With Ziman's formula (on r²SCAN's electron-phonon coupling, with PBEsol's spin-orbit correction), we obtain for Sc2TaC2 (C2/c) a phonon-limited TCR at 300 K (r2SCAN, including any SOC correction) of 0.469 % per K.
With r²SCAN+rVV10, we obtain for tetragonal In4 Mg1 Sc3 (I4/mmm, #139) an average volume per atom of 21.8 Å^3/atom.
With r²SCAN+rVV10, we obtain for ilmenite-type magnesium metastannate a net spin moment of 0.00 Bohr magnetons per atom.
Calculations on tetragonal C1 Sb2 Sc4 (I4/mmm, #139) with DFT (PBEsol) yield a net spin moment of 0.00 Bohr magnetons per atom.
With hybrid DFT (HSE06), we obtain for monoclinic As1 Mg1 P1 Sn1 (Cc, #9) a calculated E_gap of 1.64 eV.
With Boltzmann equation in r²SCAN+rVV10, we obtain for monoclinic ordered TeBr0.5Cl0.5 (C2/m, #12) a coherence fraction κ_C/(κ_P + κ_C) at 300 K from r2SCAN BTE calculations of 11.51 %, a ratio of maximum to minimum directional lattice thermal conductivity at 300 K from the Boltzmann transport equation with the r2SCAN functional of 4.23, a lowest directional κ_L at 300 K (r2SCAN, phonon BTE) of 0.43 W/m-K, a ⟨Γ/ω⟩ (phonon BTE, r2SCAN, 300 K) of 3.51 % and a mean phonon thermal conductivity κ_ph at 300 K calculated using r2SCAN with van der Waals corrections of 0.967 W/m-K.
With Boltzmann equation in r²SCAN, with Hg's mass set to 112.4, we obtain for rhombohedral Ga4 Hg1 Sb4 Te1 (R3m, #160) (temperature: 300, mass of: Hg, mass: 112.4) a relative coherence contribution to the lattice thermal conductivity at 300 K (BTE, r2SCAN, one element's mass changed) of 2.82 %, a four-phonon contribution to the total scattering rate of heat-carrying phonons at 300 K with one element's mass modified (BTE, r2SCAN) of 23.6 %, a phonon mean free path at 50% cumulative lattice thermal conductivity at 300 K (BTE, r2SCAN, one element's mass changed) of 29.6 nm, a lattice thermal conductivity along the a axis at 300 K from the Boltzmann transport equation in r2SCAN with the atomic mass of one element changed of 5.29 W/m-K, a phonon thermal conductivity along the b axis at T = 300 K from r²SCAN Boltzmann transport calculations with the mass of one atomic species modified of 5.29 W/m-K and a phonon thermal conductivity in the c direction at 300 K from the BTE with r2SCAN force constants and one element assigned a different mass of 1.77 W/m-K.
Calculations on the (120) surface of TaNiAl (Amm2) with DFT (r2SCAN) yield a γ_surf of 2.50 J m⁻².
With RPBE, we obtain for monoclinic Hf1 N6 Zr5 (C2/m, #12) (compare: mixture) a RPBE equilibrium volume of 12.26 Å^3/atom and a formation energy computed using the RPBE functional of -1.538 eV/atom.
With DFT (r2SCAN), we obtain for defect chalcopyrite HgIn2Te4 (I-4, #82) an optical permittivity ε_opt of 9.71. Experimentally, HgIn2Te4 (defect stannite, I-42m) has an electronic permittivity of 8.53 (single crystal, along c, 300 K, infrared reflectivity).
Calculations on cubic B6 Co20 Mn3 (Fm-3m, #225) with r²SCAN, quasi-harmonic to first order yield a mean linear thermal expansion coefficient at 300 K from r2SCAN of 12.84 10⁻⁶/K, an average linear thermal expansion coefficient from 300 to 1000 K calculated with r2SCAN of 14.4 10⁻⁶/K, a r2SCAN Grüneisen parameter γ at 300 K of 2.09 and an α_V B_T (300 K, r²SCAN) of 7.70 MPa/K.
With DFT (r2SCAN), we obtain for tetragonal Fe4 Pd5 (I4/mmm, #139) a plasma frequency anisotropy ω_p,mid/ω_p,max along the principal axes of 0.98, a solar absorptivity of a planar surface of 34 %, a visible light transmission (VLT) at 10 nm film thickness of 18 %, a localized surface plasmon resonance quality factor −ε_1/ε_2 at 633 nm of 0.26, a power reflection coefficient at 633 nm of 63 % and a reflectivity difference ΔR between polarisations at λ = 633 nm of 6 points.
Calculations on A-type praseodymium(III) oxide with hybrid DFT (HSE06) (remark: 4f levels left out) yield a calculated E_gap of 5.20 eV. Measurements on it find a band gap of 3.8 eV (hexagonal).
With hybrid DFT (HSE06), we obtain for cubic ordered Mg0.75Hg0.25Te (P-43m, #215) a BTE-calculated a-axis lattice thermal conductivity κ_L at T = 300 K at the HSE06 level of 3.01 W/m-K, a b-axis lattice thermal conductivity at 300 K (HSE06, phonon BTE) of 3.01 W/m-K, a HSE06 lattice thermal conductivity κ_lat in the c direction at 300 K from the phonon Boltzmann equation of 3.01 W/m-K, a thermal-conductivity-weighted median phonon mean free path at 300 K from HSE06 BTE calculations of 50.2 nm, a HSE06-BTE average κ_lat at 300 K with no isotope scattering of 3.07 W/m-K and a four-phonon scattering fraction for heat-carrying phonons at 300 K (BTE, HSE06) of 22.9 %.
Calculations on cubic Bi3 Th4 (I-43d, #220) with r²SCAN+rVV10 yield a net spin moment of 0.00 Bohr magnetons per atom.
Calculations on orthorhombic Mg1 Pd2 Sn2 (Pmmn, #59) with DFT (r2SCAN) yield a width of the hyperbolic energy window of 0.00 eV, a C* (CIE L*C*h) of 11, a L* of 83, an a* (+ red, − green) of -2, a CIELAB yellow-blue coordinate b* of 11 and a plasma energy (minimum over polarisation directions) of 3.95 eV.
Calculations on Os2AuBe3 (P4/mmm) with DFT (r2SCAN) yield a net spin moment of 0.00 Bohr magnetons per atom.
Calculations on rhombohedral Al1 Fe1 La2 O6 (R-3, #148) with r²SCAN+U yield a maximum local magnetic moment of 4.00 μB, a μ_0M_s of 0.00 T and a lowest energy among non-FM spin configurations, referenced to FM of -12 meV per magnetic atom.
With r²SCAN+rVV10, we obtain for Bi8Se9 (R-3m) (remark: only rough, in a semimetal) a plasma frequency anisotropy ω_p,mid/ω_p,max along the principal axes of 1.
With DFT (r2SCAN), we obtain for tetragonal Cu1 Rh1 S4 Sn1 (P4122, #91) a net spin moment of 0.00 Bohr magnetons per atom.
With DFT (r2SCAN), we obtain for a tetragonal Be1 Cd1 S2(102) slab (I-42d, #122) a γ_surf of 0.52 J m⁻².
With linear response in r²SCAN, we obtain for tetragonal Ni2 Sc2 Sn1 (P4/mbm, #127) an e-ph coupling parameter λ from the r²SCAN meta-GGA of 0.44.
Calculations on monoclinic Ag2 Mg1 Se3 Si1 Te1 (Cm, #8) with DFT (r2SCAN) yield a κ_lat along the a axis at 300 K from the phonon Boltzmann equation in r2SCAN of 0.75 W/m-K, a component of the lattice thermal conductivity tensor along b at 300 K (DFT-r2SCAN, BTE) of 0.89 W/m-K, a c-axis lattice thermal conductivity at 300 K from the Boltzmann transport equation with r2SCAN of 0.63 W/m-K, a Λ_50 at 300 K (phonon BTE, r2SCAN) of 8.4 nm, a directionally averaged lattice thermal conductivity κ_l at 300 K for a monoisotopic composition (Peierls–Boltzmann equation, r2SCAN) of 0.76 W/m-K and a proportion of the scattering of heat-conducting phonons due to four-phonon processes at 300 K with the r²SCAN meta-GGA of 25.6 %.
With a fit to the RPA's screening (on r²SCAN's bands), we obtain for orthorhombic Se1 Si2 (Cmcm, #63) a range-separation parameter of 1.19 Å⁻¹.